## monoclinic Ga2O3 (β phase, C2/m) with a substitutional V density of 6.3×10²⁰/cm³ (1.67% of the Ga lattice sites), periodic supercell, dopant charge state q = 0, site next to 6 O, undoped r2SCAN cell parameters, SOC not included
r2SCAN results
remark: not checked against measurements
calculated mean energy of the second-lowest majority-spin V d gap level relative to the VBM: 2.28 eV
calculated bottom of the second-lowest majority-spin V d level in the gap (above the valence band edge): 2.28 eV
calculated top of the second-lowest majority-spin V d level in the gap (above the valence band edge): 2.28 eV
percentage occupation of the second-lowest majority-spin V d-derived level in the band gap: 100 %
share on V of the second-lowest majority-spin V d level in the gap: 85 %